{"compound": "LiLa2AgO2S2", "space_group": "P-4m2", "method": "HSE12s", "calculated band gap [eV]": 3.45}
{"compound": "RaAs2O6", "space_group": "P-31m", "method": "hybrid DFT (HSE06)", "calculated band gap [eV]": 5.18}
{"compound": "BaZnPb6", "space_group": "P4/mmm", "method": "HISS+SOC", "calculated band gap [eV]": 0.00}
{"compound": "Ag2TiSSe2", "space_group": "Cmc21", "method": "rSCAN", "calculated band gap [eV]": 0.58}
{"compound": "Sc5MnPd4", "space_group": "P4/mmm", "system": "FM spin arrangement", "method": "hybrid DFT (HSE06)", "calculated band gap [eV]": 0.00}
{"compound": "selenium", "space_group": "C2221", "system": "uniaxial strain ε = +1% along [100]", "experiment": "unstrained Se (P3121): band gap = 1.8 eV (298 K)", "method": "rev-vdW-DF2", "calculated band gap [eV]": 0.75}
{"compound": "RuFeIr4", "space_group": "Pmmm", "method": "r2SCAN-L", "calculated band gap [eV]": 0.00}
{"compound": "Cs2MnBr4", "space_group": "I4/mmm", "system": "on the lattice of Cs2MnCl4", "method": "DFT (r2SCAN)", "calculated band gap [eV]": 1.51}